Calculated properties

amorphous In-Ga oxide (In:Ga = 2:1), In atom (bonded to 6 O; to 5 O without the defect; 2.59 Å from the defect) at interstitial H (charge -1; as a hydroxyl; nearest metals Ga at 2.4 Å, In at 2.6 Å, Ga at 2.8 Å, In at 3.0 Å and In at 3.1 Å)
functional: r²SCAN
remark: such values missed their lab check, which had only other elements; a learned potential made the glass; metals trap two of the electrons, and in HSE06 such forms are almost never as stable as charge +1; the sign means little, as η is near 1
quadrupole coupling C_Q of ¹¹⁵In: 171 MHz
field-gradient asymmetry η: 0.96

amorphous In-Zn mixed oxide with a molar In-to-Zn ratio of 5:1, In atom (bonded to 6 O at 2.13 to 2.30 Å), undefected host, quenched structure no. 5
functional: r2SCAN with semicore states
remark: such values missed their lab check, which had only other elements; a learned potential made the glass
quadrupole coupling C_Q of ¹¹⁵In: 153 MHz